Simulation summary

| Crystal | Case | Functional | Remark | Transition level above valence band of Si0.5Ge0.5 (+1/0) [eV] |
|---|---|---|---|---|
| interstitial H at the interface between SiO2 and Si0.5Ge0.5(001) strained to the Si lattice | 8.6 Å into the Si0.5Ge0.5 from interface 1, bonded to 1 Ge + 1 Si at charge +1, bonded to 1 Si at charge -1 | TASK | one site in one model; a metastable level in HSE06; includes a wider rearrangement of the stack; the same calculation in HSE06 missed its lab check | 0.37 |